Simulation summary

cubic IrHo (space group Pm-3m); SCAN (remark: 4f moments left out); magnetic moment per atom: 0.1 μB/atom
tetragonal CdSiP2 (space group I-42d); BLYP; average volume per atom: 23 Å³ per atom